Formula, Space group, Method, Computed least direct gap [eV], Computed band gap with spin-orbit coupling [eV]
SrZrN2, P4/nmm, HSE, 2.31, 2.29